Computed values

[r²SCAN+rVV10] clean Si(001) 2×1, reaction SbH3(g) → SbH2* + H* (dissociative adsorption; SbH2 goes to the Si atom and H to the Ge atom) at the two atoms of one dimer (bare Si and bare Ge), slab model with a 2.36 nm² lateral cell: Sb-Si bond length of the newly formed bond in the product = 2.60 Å, H-Ge bond length of the newly formed bond in the product = 1.53 Å
[r²SCAN+rVV10] stepped silicon (001)-(2×1) surface, rebonded SB edge structure, all other surface sites capped by H, reaction SbH3(g) → SbH2* + H* (dissociative adsorption) at two neighbouring rebonded atoms at a step's foot (bare Si and bare Si), slab model with a 4.73 nm² lateral cell: Sb-Si bond length of the newly formed bond in the product = 2.59 Å, H-Si bond length of the newly formed bond in the product = 1.49 Å